## cubic scandium oxide in Ia-3, no. 206, hydrogen–vacancy complex (Hᵢ–V_O), charge -1, atom: Sc with 1 H at 2.01 Å and 5 O at 2.08 to 2.23 Å, 2.0 Å from the defect
HSE06 ΔSCF on r2SCAN geometries results
remark: such values missed their lab check, which had only other elements
ΔEB(Sc 2p) relative to the same site in the perfect lattice: -2.19 eV
Sc 2p core-level shift with respect to the site-averaged pristine bulk value: -2.22 eV

## HfZrO4 in Pc, Sc on Hf's site next to a vacancy of O, polar orthorhombic phase, Hf and Zr in alternate (001) planes, charge +1, on the O site with 2 Hf at 2.04 to 2.13 Å and 1 Zr at 2.17 Å, atom: Sc with 6 O at 2.07 to 2.26 Å, part of the defect
r2SCAN ΔSCF results
remark: such values missed their lab check, which had only other elements
ΔEB(Sc 2p) relative to Sc_Hf (q = -1): 0.34 eV
Sc 2p initial-state CLS vs. Sc_Hf (q = -1): 0.38 eV
final-state contribution to the Sc 2p core-level shift relative to Sc on the Hf site in charge state -1: -0.04 eV